DFT results

SrNb2O6 (P-31m), -2.4% biaxial strain in the (0001) plane, other dimensions held | HSE06 | mean NN distance: 2.018 Å | shortest Nb nearest-neighbour distance: 1.958 Å | longest Nb–neighbour distance in the first coordination sphere: 1.958 Å
Hf5Hg4Al (P4/mmm, tetragonal), with the lattice vectors of Hf5Zn4Al | r2SCAN | mean NN distance: 2.836 Å | d_avg (Hg site to first-shell neighbours): 2.984 Å
CrFe2Co (I-4m2, tetragonal), with the lattice vectors of CrFe2Rh | PBEsol (remark: doubtful) | mean NN distance: 2.550 Å | average distance from the Co site to its 12 nearest neighbors: 2.562 Å
Co3Ni (P63/mmc, hexagonal), under uniaxial strain of -2.4% in the [1-100] direction, other dimensions fixed | PBEsol | mean NN distance: 2.399 Å | shortest Ni nearest-neighbour distance: 2.406 Å | longest Ni–neighbour distance in the first coordination sphere: 2.452 Å